First-principles data

## orthorhombic Pd$_{3}$In (No. 59)
r²SCAN results
phonon-limited resistivity at 300 K along the most conductive direction (r2SCAN): 5.39 uOhm cm
ratio of the largest to the smallest principal resistivity calculated with r2SCAN: 1.08
Ziman resistivity ρ$_{e}$-ph at T = 77 K (r²SCAN): 1.01 uOhm cm
r2SCAN relative temperature coefficient of the electron-phonon resistivity, d(ln ρ)/dT, at 300 K: 0.351 % per K
r2SCAN Drude scattering time τ at 300 K: 29.2 fs
plasma energy ħω_p (r2SCAN): 5.51 eV

## tetragonal Sc$_{2}$HfZrSb$_{2}$ (No. 115)
r²SCAN results
phonon-limited resistivity at 300 K along the most conductive direction (r2SCAN): 38.53 uOhm cm
ratio of the largest to the smallest principal resistivity calculated with r2SCAN: 3.48
Ziman resistivity ρ$_{e}$-ph at T = 77 K (r²SCAN): 8.34 uOhm cm
r2SCAN relative temperature coefficient of the electron-phonon resistivity, d(ln ρ)/dT, at 300 K: 0.358 % per K
r2SCAN Drude scattering time τ at 300 K: 9.3 fs
plasma energy ħω_p (r2SCAN): 3.22 eV

## hexagonal LiPt (No. 187)
r²SCAN results
phonon-limited resistivity at 300 K along the most conductive direction (r2SCAN): 3.25 uOhm cm
ratio of the largest to the smallest principal resistivity calculated with r2SCAN: 3.6
Ziman resistivity ρ$_{e}$-ph at T = 77 K (r²SCAN): 0.72 uOhm cm
r2SCAN relative temperature coefficient of the electron-phonon resistivity, d(ln ρ)/dT, at 300 K: 0.362 % per K
r2SCAN Drude scattering time τ at 300 K: 23.0 fs
plasma energy ħω_p (r2SCAN): 7.05 eV

## tetragonal Ba$_{2}$RhH$_{4}$ (No. 139)
r²SCAN results
phonon-limited resistivity at 300 K along the most conductive direction (r2SCAN): 15.88 uOhm cm
ratio of the largest to the smallest principal resistivity calculated with r2SCAN: 8.13
Ziman resistivity ρ$_{e}$-ph at T = 77 K (r²SCAN): 4.36 uOhm cm
r2SCAN relative temperature coefficient of the electron-phonon resistivity, d(ln ρ)/dT, at 300 K: 0.386 % per K
r2SCAN Drude scattering time τ at 300 K: 21.6 fs
plasma energy ħω_p (r2SCAN): 3.18 eV

## Au3Cd (P63/mmc)
r²SCAN results
phonon-limited resistivity at 300 K along the most conductive direction (r2SCAN): 5.23 uOhm cm
ratio of the largest to the smallest principal resistivity calculated with r2SCAN: 1.47
Ziman resistivity ρ$_{e}$-ph at T = 77 K (r²SCAN): 1.51 uOhm cm
r2SCAN relative temperature coefficient of the electron-phonon resistivity, d(ln ρ)/dT, at 300 K: 0.339 % per K
r2SCAN Drude scattering time τ at 300 K: 11.5 fs
plasma energy ħω_p (r2SCAN): 7.99 eV

## rock-salt hafnium(IV) carbide (No. 225)
r²SCAN results
phonon-limited resistivity at 300 K along the most conductive direction (r2SCAN): 12.98 uOhm cm
ratio of the largest to the smallest principal resistivity calculated with r2SCAN: 1
phonon-limited electrical resistivity at 77 K from the Ziman formula: 0.96 uOhm cm
r2SCAN relative temperature coefficient of the electron-phonon resistivity, d(ln ρ)/dT, at 300 K: 0.51 % per K
r2SCAN Drude scattering time τ at 300 K: 27.9 fs
plasma energy ħω_p (r2SCAN): 3.67 eV

## La₃AsBr₃ (Pm3̄m)
r²SCAN results
phonon-limited resistivity at 300 K along the most conductive direction (r2SCAN): 37.88 uOhm cm
ratio of the largest to the smallest principal resistivity calculated with r2SCAN: 1
phonon-limited electrical resistivity at 77 K from the Ziman formula: 8.16 uOhm cm
r2SCAN relative temperature coefficient of the electron-phonon resistivity, d(ln ρ)/dT, at 300 K: 0.34 % per K
r2SCAN Drude scattering time τ at 300 K: 7.7 fs
plasma energy ħω_p (r2SCAN): 4.10 eV